When the Niᵢ–Sn_Si center in elemental silicon-I (charge +1, spin 1/2, about Cs symmetry, nucleus: Si with 4 Si at 2.34 to 2.36 Å, 4.57 Å from the atom with the most spin, mean of 2 alike) is calculated with HSE (remark: sensitive to the k-mesh; the isotropic part lacks core polarization), the eigenvalue of A(²⁹Si) closest to zero is -4.29 MHz, the intermediate-magnitude principal value of the ²⁹Si hyperfine tensor is -4.92 MHz and the largest-magnitude principal value of the ²⁹Si hyperfine tensor is -13.6 MHz.
When the Fe_Si defect in zincblende carborundum (3C polytype, charge 0, spin 2, about C3v symmetry, nucleus: Si with 4 C at 1.88 to 1.90 Å, 3.09 Å from the atom with the most spin, mean of 3 alike) is calculated with HSE (remark: may be spin-contaminated; the isotropic part lacks core polarization), the eigenvalue of A(²⁹Si) closest to zero is -7.92 MHz, the intermediate-magnitude principal value of the ²⁹Si hyperfine tensor is -8.41 MHz and the largest-magnitude principal value of the ²⁹Si hyperfine tensor is -10.3 MHz.
When the Cd_Si defect in beta-trisilicon tetranitride in P6₃/m, no. 176 (charge 0, spin 1, about Cs symmetry, nucleus: Si with 4 N at 1.71 to 1.73 Å, 1.73 Å from the atom with the most spin, mean of 3 alike) is calculated with HSE (remark: the isotropic part lacks core polarization), the eigenvalue of A(²⁹Si) closest to zero is 13.4 MHz, the intermediate-magnitude principal value of the ²⁹Si hyperfine tensor is 13.6 MHz and the largest-magnitude principal value of the ²⁹Si hyperfine tensor is 14.0 MHz.